compound & system & functional & remark & result \\
\hline
RuCp2 adsorbed on hydroxylated β-Ga2O3(010), with 5.8 terminal OH and 5.8 bridging OH per nm² & coverage 0.73 per nm², intact & HSE06-D3//r²SCAN+rVV10 & not checked against measurements & adsorption energy (negative if bound) -0.87 eV \\
benzotriazole adsorbed on amorphous Al2O3 with 7.2 OH per nm² & coverage 0.90 per nm², intact & RPBE-D3//r²SCAN+rVV10 & not checked against measurements; one small patch, and a learned potential made the glass; the surface is metastable, as it has a lower form & adsorption energy (negative if bound) -1.32 eV \\
AlMe3 adsorbed on bare TiN(100) & coverage 0.86 per nm², intact & rev-vdW-DF2 & the same calculation in r2SCAN+rVV10 missed its lab check; counts from the monomer, though the vapour can be largely dimers & adsorption energy (negative if bound) -1.80 eV \\
OH adsorbate on a fluorinated m-HfO$_{2}$($\bar{1}$11) slab, 18.3 F atoms/nm² & coverage 0.76 per nm², intact & r²SCAN+rVV10 & not checked against measurements; the surface is metastable, as it has a lower form; a bond of the surface opens & adsorption energy (negative if bound) -0.90 eV \\
HfCl$_{4}$ adsorbed on Si(100)-(2×1) with one OH and one H per dimer, all OH on the same side of the row & coverage 0.85 per nm², intact & rev-vdW-DF2//r²SCAN+rVV10 & not checked against measurements & adsorption energy (negative if bound) -1.05 eV \\
SiH$_{3}$OCH(CH$_{3}$)$_{2}$/TiSi$_{2}$(021) adsorption system (C49 phase, Si outermost layer, axes ordered a < c < b) & - & optB88-vdW//rev-vdW-DF2 & the same calculation in rev-vdW-DF2 missed its lab check & adsorption energy E$_{ads}$ (negative = bound) -0.67 eV; reaction energy of formation from gaseous CH$_{4}$, H$_{2}$O, SiH$_{4}$ and H$_{2}$ 0.70 eV \\
Mo(CO)6 adsorbed on Ge(100)-(2×1), with one Cl on each dimer atom & coverage 0.78 per nm², intact & r²SCAN+rVV10 & not checked against measurements & adsorption energy (negative if bound) -0.49 eV \\
H2O2 adsorbed on amorphous SiO2 with 4.1 OH per nm² & coverage 0.69 per nm², intact & ωB97M-V//r²SCAN+rVV10 & the same calculation in r2SCAN+rVV10 missed its lab check; one small patch, and a learned potential made the glass; the surface is metastable, as it has a lower form & adsorption energy (negative if bound) -0.75 eV \\
N2H4 adsorbed on bare rutile TiO2(110) & coverage 0.87 per nm², intact & ωB97M-V//r²SCAN+rVV10 & depends on the slab's thickness & adsorption energy (negative if bound) -1.97 eV \\
MoOCl2 adsorbed on Mo/Si-terminated tetragonal MoSi2(110) & - & rev-vdW-DF2 & this method missed its lab check & adsorption energy E$_{ads}$ (negative = bound) -4.58 eV; formation energy taking Mo(s), HCl(g), H$_{2}$O(g) and H$_{2}$(g) as the reference states -3.50 eV \\
hexafluoroacetylacetone (enol) adsorbed on a free monolayer of MoS2 & coverage 0.72 per nm², intact & HSE06-D3//r²SCAN+rVV10 & not checked against measurements & adsorption energy (negative if bound) -0.63 eV \\
Ru(cymene)(tmm) adsorbed on Ru(0001) precovered with 10.1 H per nm² & 1.59 nm² cell, cymene: p-cymene, tmm: trimethylenemethane & r²SCAN+rVV10//rev-vdW-DF2 & the same calculation in rev-vdW-DF2 missed its lab check on clean surfaces; the search may have missed a lower arrangement of the layer & adsorption energy E$_{ads}$ (negative = bound) -1.67 eV; change in adsorption energy relative to the clean surface (positive = weaker binding) 0.62 eV \\
Hf(MeCp)2Me(OMe) adsorbed on W(110), with half a layer of O in threefold hollows (2×1) & coverage 0.59 per nm², intact & r²SCAN+rVV10 & not checked against measurements; at best metastable, as a reacted form is lower in r2SCAN+rVV10 & adsorption energy (negative if bound) -1.61 eV \\
H$_{2}$O on AlN(0001) terminated by a 3:1 mix of NH$_{2}$ and NH$_{3}$ on the top Al atoms & coverage 1.00 per nm², intact & ωB97M-V//r²SCAN+rVV10 & not checked against measurements; the slab has an unscreened polarization field & adsorption energy (negative if bound) -0.32 eV \\
SiH2(NEt2)2 adsorbed on β-Si3N4(0001) with 6.0 F and 6.0 NH per nm² & coverage 0.67 per nm², intact & RPBE-D3//r²SCAN+rVV10 & not checked against measurements & adsorption energy (negative if bound) -0.67 eV \\
aniline adsorbed on diamond(100)-(2×1), with one H on each dimer atom & coverage 0.99 per nm², intact & HSE06-D3//r²SCAN+rVV10 & not checked against measurements & adsorption energy (negative if bound) -0.52 eV \\
SiHCl$_{3}$ on clean Mo(110) & coverage 0.89 per nm², intact & vdW-DF2 & the same calculation in r2SCAN+rVV10 missed its lab check; at best metastable, as a reacted form is lower in r2SCAN+rVV10 & adsorption energy (negative if bound) -0.37 eV \\
C2H6 adsorbed on bare Pt(111) & coverage 0.94 per nm², intact & r²SCAN+rVV10 & this method missed its lab check & adsorption energy (negative if bound) -0.38 eV \\
AlCpI2 adsorbed on Al/Ir-terminated IrAl(110) & - & optB88-vdW//rev-vdW-DF2 & the same calculation in rev-vdW-DF2 missed its lab check; some starts fell apart, so it may be short-lived & adsorption energy E$_{ads}$ (negative = bound) -3.42 eV; formation energy taking Al(s), CH$_{4}$(g), HI(g) and H$_{2}$(g) as the reference states 0.26 eV \\
SOCl$_{2}$/CoSi$_{2}$(111) adsorption system, bare substrate with Si-Co-Si trilayer termination & coverage 0.91 per nm², intact & rev-vdW-DF2 & not checked against measurements; at best metastable, as a reacted form is lower in r2SCAN+rVV10 & adsorption energy (negative if bound) -0.64 eV \\
CH$_{3}$CH(CH$_{3}$)OH on CO-precovered Rh(111) (9.9 CO/nm²) & 1.01 nm² cell & RPBE//rev-vdW-DF2 & the same calculation in rev-vdW-DF2 missed its lab check on clean surfaces & adsorption energy E$_{ads}$ (negative = bound) 0.82 eV; change in adsorption energy relative to the clean surface (positive = weaker binding) 0.77 eV \\
Co(Me-amd)2 adsorbed on Al/Co-terminated CoAl(110) & Me-amd: N,N'-dimethylacetamidinate & r²SCAN+rVV10//rev-vdW-DF2 & the same calculation in rev-vdW-DF2 missed its lab check; may be bound too weakly, as this method favours another spin; the slab's lower magnetic state isn't used & adsorption energy E$_{ads}$ (negative = bound) -3.92 eV; formation energy taking Co(s), CH$_{4}$(g), NH$_{3}$(g) and H$_{2}$(g) as the reference states 7.92 eV \\
SnCl$_{4}$ adsorbed on a bare NiSi(010) slab, Pnma convention with the shortest lattice constant along b & coverage 0.89 per nm², intact & rev-vdW-DF2 & not checked against measurements; may include a relaxation of the slab itself; partly dissociated, with a bond stretched by over 18%; the thin slab distorts; the surface is metastable, as it has a lower form; at best metastable, as a reacted form is lower in r2SCAN+rVV10 & adsorption energy (negative if bound) -3.48 eV \\
Rh(acac)3 adsorbed on Si-terminated MnP-type RhSi(011) (axes b < a < c) & acac: acetylacetonate & RPBE//rev-vdW-DF2 & the same calculation in rev-vdW-DF2 missed its lab check & adsorption energy E$_{ads}$ (negative = bound) 0.98 eV; formation energy taking Rh(s), CH$_{4}$(g), H$_{2}$O(g) and H$_{2}$(g) as the reference states 20.63 eV \\
B(OEt)3 adsorbed on bare Cu(111) & coverage 0.67 per nm², intact & rev-vdW-DF2 & the same calculation in r2SCAN+rVV10 missed its lab check & adsorption energy (negative if bound) -0.83 eV \\
cyclo[CH2CH2CH2CH2CH2] adsorbed on Ru/Si-terminated CsCl-type RuSi(110) & - & r²SCAN+rVV10//rev-vdW-DF2 & the same calculation in rev-vdW-DF2 missed its lab check & adsorption energy E$_{ads}$ (negative = bound) -0.66 eV; formation energy referenced to gas-phase CH$_{4}$ and H$_{2}$ 3.27 eV \\
HF on clean monoclinic ZrO$_{2}$($\bar{1}$11) & coverage 0.75 per nm², intact & r²SCAN+rVV10 & not checked against measurements; at best metastable, as a reacted form is lower in r2SCAN+rVV10 & adsorption energy (negative if bound) -0.43 eV \\
HCN adsorbed on Ir(111) & - & rev-vdW-DF2 & this method missed its lab check & adsorption energy E$_{ads}$ (negative = bound) -1.42 eV; ΔE$_{f}$ (vs. CH$_{4}$(g), NH$_{3}$(g), H$_{2}$(g)) 1.79 eV \\
ZrCl4 adsorbed on bare θ-TaN(0001), ending in Ta & coverage 1.12 per nm², intact & r²SCAN+rVV10 & this method missed its lab check; partly dissociated, with a bond stretched by over 18%; the surface is metastable, as it has a lower form; at best metastable, as a reacted form is lower in r2SCAN+rVV10 & adsorption energy (negative if bound) -4.14 eV \\
EtSH adsorbed on hydroxylated bixbyite Y2O3(111), with 3.1 bridging OH per nm² & coverage 0.52 per nm², intact & HSE06-D3//r²SCAN+rVV10 & not checked against measurements; at best metastable, as a reacted form is lower in r2SCAN+rVV10 & adsorption energy (negative if bound) -0.99 eV \\
HfF$_{4}$ adsorbed on the clean Cu$_{2}$O(111) surface & coverage 0.81 per nm², intact & ωB97M-V//r²SCAN+rVV10 & not checked against measurements; distant slab atoms move, so it may depend on the cell's size; the surface is metastable, as it has a lower form & adsorption energy (negative if bound) -2.65 eV \\
acetic acid adsorbed on fluorinated wurtzite ZnO(10-10), with 11.9 F per nm² & coverage 0.75 per nm², intact & RPBE-D3//r²SCAN+rVV10 & not checked against measurements; the surface is metastable, as it has a lower form & adsorption energy (negative if bound) -0.85 eV \\